Simulation summary

At the QSGW level, Ag2HgGeTeSe3 (space group Cm) shows a smallest direct gap from quasiparticle self-consistent GW of 0.58 eV.
According to QSGW, Na2GeO3 (space group Cmc21) has a smallest direct gap from quasiparticle self-consistent GW of 8.41 eV.